Relaxed structures from a DFT study of the aqueous cleavage of the Y-O bond of Y(OH)2(H2O)-OY(OH)2(H2O) (a cluster model of Y2O3) by acid hydrolysis with H3O⁺; 3 further explicit waters, hydrolysis

They can include metastable forms and fragments. Learned potentials proposed many of the starting structures.

The products' complex (17 H, 11 O and 2 Y atoms, charge +1, singlet), relaxed in B3LYP-D4 in a continuum of water:
30
pbc="F F F"
O -0.598 -0.202 2.012
Y -0.371 -1.623 0.186
O 1.769 -1.15 -0.201
O -0.069 -3.482 1.183
O -1.43 0.042 -1.099
Y 1.124 2.514 -0.012
O 2.04 4.438 -0.087
O -0.016 2.26 1.869
O -0.712 2.485 -1.241
O -2.741 -2.22 0.373
O -0.469 -2.743 -1.95
O 1.822 0.97 -1.712
O 2.577 0.956 1.106
H -0.34 -0.521 2.889
H 2.415 -1.851 -0.367
H -0.796 2.81 2.03
H -0.585 -4.252 1.448
H 1.728 5.296 -0.401
H -0.38 0.819 1.981
H -1.444 3.064 -0.987
H -1.181 1.043 -1.179
H -3.002 -2.839 1.073
H -2.145 -0.134 -1.726
H -3.403 -1.51 0.392
H -0.603 -3.704 -1.969
H -1.042 -2.382 -2.645
H 1.234 0.917 -2.48
H 1.821 0.054 -1.281
H 2.347 0.044 0.731
H 2.45 0.901 2.065

The reactants' complex (17 H, 11 O and 2 Y atoms, charge +1, singlet), relaxed in B3LYP-D4 in a continuum of water:
30
pbc="F F F"
O -1.971 -1.437 -0.634
Y -0.003 1.837 0.063
O 0.258 3.485 1.401
O 2.141 0.899 0.391
O -0.692 0.165 1.402
Y -0.1 -1.96 0.841
O 2.012 -1.492 1.346
O -0.104 -4.132 -0.232
O -0.824 -2.966 2.57
O -2.207 2.771 -0.274
O 1.048 3.192 -1.653
O 0.886 -1.491 -1.364
O -0.662 0.59 -1.7
H -1.627 -0.632 -1.138
H 0.112 4.403 1.653
H 0.414 -4.279 -1.04
H 2.85 1.419 0.796
H 2.289 -1.557 2.271
H -2.179 -2.103 -1.308
H -0.955 -3.794 3.045
H 1.127 4.154 -1.554
H -2.919 2.207 -0.615
H -0.597 0.35 2.348
H -2.607 3.312 0.425
H -0.04 -4.952 0.281
H 0.876 3.033 -2.595
H 1.821 -1.244 -1.313
H 2.162 -0.038 0.819
H -0.904 0.919 -2.576
H 0.395 -0.659 -1.654
